{"formula": "Mo((CH3)3CN)2(N(CH3)2)2 adsorbed on Mo(321) precovered with 5.4 Al per nm²", "case": "1.67 nm² cell", "xc": "rev-vdW-DF2", "r_max(C–N), adsorbate-internal bonds [Å]": 1.51}